[r2SCAN ΔSCF on r2SCAN+rVV10 geometries] adsorbate-free Si(100) with buckled Si-Si dimers in a p(2×2) arrangement, surface Si atom (bonded to 3 Si, and to Se of the adsorbate; 0.3 Å below the adsorbate-free surface's top heavy atom) beside reacted H2Se (split into HSe (on Si) and H (on Si)), at a coverage of 0.85/nm² (remark: its lab check passed, but had no case like this; other products may be lower): core-level Si 2p3/2 binding energy (from the vacuum level of the adsorbate-free surface, calibrated to one measured line) = 104.51 eV, core-level Si 2p3/2 binding-energy shift (relative to the substrate's own line) = 0.26 eV, initial-state part of the Si 2p3/2 shift (relative to the substrate's own line) = 0.20 eV, final-state (screening) part of the Si 2p3/2 shift (relative to the substrate's own line) = 0.06 eV